Compound	Symmetry	Case	Method	Remark	Step dipole moment per repeat unit (positive when it reduces the work function) [D]
tantalum	Im-3m	step edge parallel to [1-10] between (110) terraces, obtained from the unreconstructed stepped (7 7 -2) surface with single-layer steps and 11.5 Å terraces	LDA on rescaled PBEsol geometries	such dipoles came out smaller than the few measured ones	0.547
cobalt disilicide	-	open ledge with line direction [11-2] on the (111)-oriented surface, fluorite phase, stoichiometric monolayer step from vicinal (132), unreconstructed 7.5 Å terraces topped by an intact Si-Co-Si triple layer, edge termination ranked second in stability by PBEsol at the middle of the chemical potential range, its most undercoordinated atom Si with 5 neighbors	PBEsol	such dipoles came out smaller than the few measured ones	0.310
RuAl	Pm-3m	step along [001] on the (110) surface, unreconstructed, one layer high, from the vicinal (210) surface with terraces 6.3 Å wide, lowest-energy edge termination in PBEsol at midway chemical potentials, whose least coordinated atom is Al with 8 neighbours, with 0.5 more Al atoms per period than the crystal and its terraces would have	r²SCAN+rVV10 on rescaled PBEsol geometries	such dipoles came out smaller than the few measured ones	0.236
molybdenum disilicide	-	step edge parallel to [3-31] between (110) terraces, C11b structure, unreconstructed, one layer high, from the vicinal (4 3 -3) surface with terraces 7.9 Å wide	r²SCAN+rVV10 on rescaled PBEsol geometries	such dipoles came out smaller than the few measured ones	-0.031
copper	Fm-3m	step edge parallel to [001] between (110) terraces, obtained from the unreconstructed stepped (210) surface with single-layer steps and 3.8 Å terraces	PBEsol	such dipoles came out smaller than the few measured ones	0.031
scandium trialuminide	-	open ledge with line direction [11-2] on the (111)-oriented surface, L12 structure, unreconstructed, one layer high, from the vicinal (243) surface with terraces 8.6 Å wide, lowest-energy edge termination in PBEsol at midway chemical potentials, whose least coordinated atom is Sc with 6 neighbours, with 0.33 more Sc atoms per period than the crystal and its terraces would have	RPBE on rescaled PBEsol geometries	such dipoles came out smaller than the few measured ones	1.382
ruthenium	P63/mmc	step along the [1-210] direction, of the type produced by an offcut toward (10-10), on the (10-11)-oriented surface, vicinal surface: (20-21), unreconstructed, step height: one layer, terrace width: 8.5 Å, terrace termination: short d12, edge termination: 2nd lowest PBEsol energy, min. CN: 6 (Ru)	LDA on rescaled PBEsol geometries	such dipoles came out smaller than the few measured ones	0.276
iridium	Fm-3m	type-B ledge (close-packed, with a triangular microfacet as its riser) on the (111)-oriented surface, obtained from the unreconstructed stepped (775) surface with single-layer steps and 14.9 Å terraces	r²SCAN+rVV10 on rescaled PBEsol geometries	such dipoles came out smaller than the few measured ones	0.223
rhodium	Fm-3m	type-B ledge (close-packed, with a triangular microfacet as its riser) on the (111)-oriented surface, obtained from the unreconstructed stepped (221) surface with single-layer steps and 7.7 Å terraces	PBEsol	such dipoles came out smaller than the few measured ones	0.196
aluminum	Fm-3m	{100}-microfaceted close-packed step (A step) on the (111) surface, obtained from the unreconstructed stepped (557) surface with single-layer steps and 13.9 Å terraces	PBEsol	such dipoles came out smaller than the few measured ones	-0.063
TiN	Fm-3m	A step (close-packed, with a square microfacet) on the N-ended (111) surface, unreconstructed, one layer high, from the vicinal (223) surface with terraces 12.0 Å wide, lowest-energy edge termination in PBEsol at midway chemical potentials, whose least coordinated atom is N with 3 neighbours, with 0.33 fewer N atoms per period than the crystal and its terraces would have	LDA on rescaled PBEsol geometries	such dipoles came out smaller than the few measured ones	0.980
nickel disilicide	-	{100}-microfaceted close-packed step (A step) on the (111) surface, cubic fluorite, unreconstructed, terrace termination: full Si-Ni-Si layer, step height: one layer, vicinal plane: (112), terrace width: 8.8 Å, edge: second lowest in PBEsol energy at midpoint μ, least coordinated edge atom: Si (CN 5), Si excess over bulk and terraces: 1 per period	r²SCAN+rVV10 on rescaled PBEsol geometries	rough, as it depends on the slab's thickness; such dipoles came out smaller than the few measured ones	-0.134